First-principles data

A free-standing 2D crystal of Sn2S3Se (+1% equibiaxial in-plane strain) was studied in PET-OMat-S (machine-learned potential), where its strain energy per atom equals 1.979 meV per atom and its average in-plane stress (tensile positive) equals 0.766 N/m.
Within PBE, In5AlP6 (Pm) (+0.5% biaxial strain in the (001) plane) is found to have a strain energy per atom of 0.527 meV per atom and a ⟨σ∥⟩ (tension positive) of 0.673 GPa.